First-principles data

With r2SCAN+rVV10 on r2SCAN geometries, we obtain for (100) cleavage with Rh replacing Mo atoms at the fracture plane in molybdenum (space group #229) (1 Rh per 4 primitive in-plane unit cells (planar density 2.52 × 10¹⁴ cm⁻²), electrically neutral cell, fracture plane between layers initially 1.58 Å apart) (remark: not checked against measurements; r2SCAN probably overstates the clean faces' magnetism) a change in rigid work of separation per Rh atom relative to the pure crystal of -1.91 eV, a peak cohesive stress in unrelaxed cleavage, approximated by the stress at r2SCAN's peak-stress opening of 40.3 GPa and a relative change in cohesive strength vs. the pure crystal (estimated at the r2SCAN peak-stress separation) of -9.6 %.